Calculated properties

When an Au dopant on a Ge site in alpha-GeTe (25% Au doping, -1.6% biaxial strain in the (0001) plane) is calculated with DFT (PBEsol), the lattice constant a is 4.096 Å, the lattice constant c is 10.28 Å, the mean distance from the doped site to its 6 nearest neighbours is 2.921 Å and the change in volume per atom is -2.805 %.